Calculated properties

We ran r2SCAN on an In-on-Ca substitution (In$_\text{Ca}$) in tetragonal Ca$_2$F$_6$Sr (I4/mmm, #139) (10% In-doped) and found that its M$_{tot}$ per cell is 1 Bohr magnetons and its maximum atom-resolved spin moment is 0.288 Bohr magnetons.
We ran mBJ on C substituting for N (4-fold site) in AlB2N3 (Imm2) (1 in 15) and found that its M$_{tot}$ per cell is 1 Bohr magnetons and its maximum atom-resolved spin moment is 0.412 Bohr magnetons.
We ran LDA on a neutral N monovacancy (V$_\text{N}$) (next to 1 P) in orthorhombic N$_3$PTi (Amm2, #38) (calculated in a cell of 30 atoms) (remark: doubtful) and found that its M$_{tot}$ per cell is 0.000 Bohr magnetons and its maximum atom-resolved spin moment is 0.000 Bohr magnetons.
When a F-on-O substitution (F$_\text{O}$) (site 2 of 6) in orthorhombic ordered Hf$_{0.75}$Zr$_{0.25}$O$_2$ (Pmm2, #25) (1 of 16 replaced) is calculated with PBEsol (remark: doubtful: the moment doesn't fit the electron count, so bands are partly filled on this k-mesh), the M$_{tot}$ per cell is 0.790 Bohr magnetons and the maximum atom-resolved spin moment is 0.118 Bohr magnetons.
When a Pb-on-Bi substitution (Pb$_\text{Bi}$) (7-fold site) in triclinic Bi$_2$MnSe$_4$ (P$\bar{1}$, #2) (1 of 8 replaced) is calculated with PBEsol (remark: not the ground state), the M$_{tot}$ per cell is 19 Bohr magnetons and the maximum atom-resolved spin moment is 4.073 Bohr magnetons.
When a Si-on-As substitution (Si$_\text{As}$) in tetragonal AsBiCa$_4$ (I4mm, #107) (1 of 5 replaced) is calculated with LDA (remark: doubtful: the moment doesn't fit the electron count, so bands are partly filled on this k-mesh), the M$_{tot}$ per cell is 0.883 Bohr magnetons and the maximum atom-resolved spin moment is 0.064 Bohr magnetons.
We ran PBEsol on a neutral H monovacancy (V$_\text{H}$) in rock-salt HRb (calculated in a cell of 32 atoms) and found that its M$_{tot}$ per cell is 1 Bohr magnetons and its maximum atom-resolved spin moment is 0.014 Bohr magnetons.
When a N-on-O substitution (N$_\text{O}$) in normal spinel O$_4$SnZn$_2$ (6.25% N-doped) is calculated with B3LYP, the M$_{tot}$ per cell is 1 Bohr magnetons and the maximum atom-resolved spin moment is 0.569 Bohr magnetons.
When a Mn-on-Ag substitution (Mn$_\text{Ag}$) in tetragonal ordered NaAgSe$_{0.25}$S$_{0.25}$Te$_{0.5}$ (I4mm, #107) (1 of 8 replaced) is calculated with LDA (remark: doubtful: the moment doesn't fit the electron count, so bands are partly filled on this k-mesh), the M$_{tot}$ per cell is 4.707 Bohr magnetons and the maximum atom-resolved spin moment is 3.950 Bohr magnetons.
We ran PBE on a neutral Sc monovacancy (V$_\text{Sc}$) (site 2 of 2) in tetragonal ordered Sc$_{0.75}$In$_{0.25}$N (I4/mmm, #139) (calculated in a cell of 32 atoms) (remark: doubtful: the moment doesn't fit the electron count, so bands are partly filled on this k-mesh) and found that its M$_{tot}$ per cell is 1.148 Bohr magnetons and its maximum atom-resolved spin moment is 0.129 Bohr magnetons.
We ran r2SCAN+rVV10 on Sb substituting for Ge in ZnGeN2 (P3m1) (1 in 9) and found that its M$_{tot}$ per cell is 0.926 Bohr magnetons and its maximum atom-resolved spin moment is 0.142 Bohr magnetons.
We ran PBEsol on Re substituting for Nb (site 2 of 2) in LaYNb2O8 (C2) (1 in 4) and found that its M$_{tot}$ per cell is 2 Bohr magnetons.
We ran PBE on a neutral Sn monovacancy (V$_\text{Sn}$) (site 1 of 2) in orthorhombic ordered Sn$_{0.75}$Ge$_{0.25}$O$_2$ (Immm, #71) (calculated in a cell of 24 atoms) and found that its M$_{tot}$ per cell is 4 Bohr magnetons and its maximum atom-resolved spin moment is 0.649 Bohr magnetons.
We ran HSEsol on As substituting for Te in rock-salt PbTe (Fm-3m) (1 in 16) (remark: doubtful) and found that its M$_{tot}$ per cell is 0.000 Bohr magnetons and its maximum atom-resolved spin moment is 0.000 Bohr magnetons.
We ran r2SCAN on Cs substituting for Ba in cubic BaF2 (Fm-3m) (25% Cs) and found that its M$_{tot}$ per cell is 1 Bohr magnetons and its maximum atom-resolved spin moment is 0.109 Bohr magnetons.
We ran r2SCAN on a P-on-O substitution (P$_\text{O}$) (site 1 of 4) in monoclinic AlO$_4$Ta (C2/m, #12) (1 of 24 replaced) and found that its M$_{tot}$ per cell is 1 Bohr magnetons and its maximum atom-resolved spin moment is 0.375 Bohr magnetons.
We ran HSE06 on a Nb-on-W substitution (Nb$_\text{W}$) in hexagonal S$_4$VW (P$\bar{6}$m2, #187) (1 of 4 replaced) and found that its M$_{tot}$ per cell is 3.928 Bohr magnetons and its maximum atom-resolved spin moment is 1.006 Bohr magnetons.
When a neutral Al monovacancy (V$_\text{Al}$) (site 1 of 3) in rhombohedral Al$_2$O$_3$ (R$\bar{3}$, #148) (calculated in a cell of 40 atoms) is calculated with LDA, the M$_{tot}$ per cell is 3 Bohr magnetons and the maximum atom-resolved spin moment is 0.367 Bohr magnetons.
We ran vdW-DF on a neutral Te monovacancy (V$_\text{Te}$) (site 2 of 3) in trigonal ordered MoSe$_{0.5}$Te$_{1.5}$ (P3m1, #156) (calculated in a cell of 24 atoms) and found that its M$_{tot}$ per cell is 0.065 Bohr magnetons and its maximum atom-resolved spin moment is 0.023 Bohr magnetons.
When a neutral La vacancy in Ba2LaNbO6 (C2/m) (40-atom cell) is calculated with r2SCAN, the M$_{tot}$ per cell is 3 Bohr magnetons and the maximum atom-resolved spin moment is 0.598 Bohr magnetons.
When a P-on-C substitution (P$_\text{C}$) in rhombohedral Al$_2$CS (R3m, #160) (1 of 16 replaced) is calculated with PBEsol (remark: doubtful), the M$_{tot}$ per cell is 0.249 Bohr magnetons and the maximum atom-resolved spin moment is 0.001 Bohr magnetons.
We ran PBE on Ge substituting for As (site 1 of 2) in Ga2PAs (R3m) (1 in 8) (remark: doubtful) and found that its M$_{tot}$ per cell is 0.432 Bohr magnetons and its maximum atom-resolved spin moment is 0.039 Bohr magnetons.
We ran PBE on a neutral Si vacancy (site 1 of 4) in GeSi2N4 (Pm) (28-atom cell) and found that its M$_{tot}$ per cell is 4 Bohr magnetons and its maximum atom-resolved spin moment is 0.625 Bohr magnetons.
When an Al-on-Si substitution (Al$_\text{Si}$) (site 1 of 2) in α-N$_4$Si$_3$ (1 of 12 replaced) is calculated with PBEsol (remark: doubtful), the M$_{tot}$ per cell is 0.486 Bohr magnetons and the maximum atom-resolved spin moment is 0.097 Bohr magnetons.